Calculated properties

With MACE-MPA-0+D3(BJ) (machine-learned potential), we obtain for ordered HfGe$_{0.5}$Si$_{0.5}$O$_4$ (space group I$\bar{4}$m2) an energy of formation of -3.1 eV/atom.
With DFT-PBEsol, we obtain for In$_2$NiF$_4$ (space group I4/mmm) (remark: not the ground state) an energy of formation of -1.6 eV/atom.
With DFT-r2SCAN, we obtain for 4H-SiC (space group P6$_3$mc) (initial structure: P63mc, variant 1) an energy of formation of -0.4 eV/atom. In the lab, it shows a formation enthalpy of -66.6 kJ/mol (4H).
With DFT-PBE, we obtain for ordered Ga$_{0.5}$Al$_{0.5}$As (space group P3m1) (P3m1 atomic arrangement with 33% mixed pairs) an energy of formation of -0.4 eV/atom.
Calculations on Sr$_2$TiSnO$_6$ (space group P4mm) with DFT-PBE (remark: doubtful: it includes the strain energy of another functional's geometry) yield an energy of formation of -2.6 eV/atom.
With PET-MAD-S 1.6 (machine-learned potential), we obtain for TaWC$_2$ (space group Pmm2) an energy of formation of -0.3 eV/atom.
Calculations on Mo$_3$SnS$_8$ (space group P$\bar{6}$m2) with r²SCAN+D3(BJ) yield an energy of formation of -0.8 eV/atom.
With DFT-PBE, we obtain for ordered Mg$_{0.5}$Zn$_{0.5}$O (space group Cm) an energy of formation of -2.1 eV/atom.
With PET-OMat-S (machine-learned potential), we obtain for ordered In$_{0.5}$Ga$_{0.5}$P$_{0.5}$Sb$_{0.5}$ (space group Pmm2) an energy of formation of -0.2 eV/atom.
With DFT (LDA), we obtain for Sn$_2$Pb$_5$Si (space group P3m1) an energy of formation of 0.3 eV/atom.
With DFT-PBEsol, we obtain for LaScFe$_4$ (space group F$\bar{4}$3m) an energy of formation of 0.0 eV/atom.
With DFT-r2SCAN, we obtain for NbP (space group P63/mmc) (started as NiAs type) (remark: doubtful: it includes the strain energy of another functional's geometry) an energy of formation of -1.0 eV/atom.